Simulation summary

According to r2SCAN+rVV10, the reaction Ga-O + H2O → Ga-OH + H-O of one molecule with one Ga-O bond in InGaZnO4 (amorphous) (molecule placed beside a representative 1.84 Å Ga–O bond prior to reaction, attacked Ga with 4 O neighbours, leaving O with 2 Ga and 1 Zn at 118°, 122° to the bond) (remark: a learned potential made the glass; other bonds change too) has a d(Ga–O) between the attacked and leaving atoms of 1.86 Å, a d(Ga–O) between the attacked atom and the O from the molecule of 2.75 Å, a distance between the attacking molecule's oxygen and the transferring hydrogen of 1.00 Å and a d(O_leaving–H_transferred) of 1.76 Å.